hybrid DFT (HSE06) gives one N atom replacing one O atom in amorphous Ga-Zn oxide (Ga:Zn atomic ratio 2:1) (mean of 6 sites, 3 Ga neighbours of the replaced O) (remark: a learned potential made the glass; not checked against measurements, and a related check on crystals missed) a reaction energy for filling the oxygen vacancy with ½N2 (charge state 0 → -1, Fermi level at the CBM, negative if favorable) of -1.13 eV and a reaction energy for filling the oxygen vacancy with ½N2 (charge state +2 → -1, Fermi level at the CBM, negative if favorable) of -2.12 eV. PBE0-D3(BJ) on r²SCAN+rVV10 geometries predicts that the reaction Si-CH3 + CH3OH → Si-OCH3 + CH4 of one molecule with one Si-CH3 bond in organosilicate glass (SiCOH) with one methyl group to three Si (modelled as Si30C10O55H30) (at one 1.83 Å bond picked for a low product, with the attacked Si bonded to 3 O and 1 C, and the leaving C to 3 H and 1 Si at angles of 110°, 111° and 112° to the bond) (remark: barely checked against measurements; the glass is a bond-switching model; probably about 0.2 eV too low, to judge by coupled cluster on molecules) has an energy of the activated complex relative to the free gas and the bare glass of 1.93 eV and a transition-state energy above the molecule's lowest state beside the bond of 2.35 eV.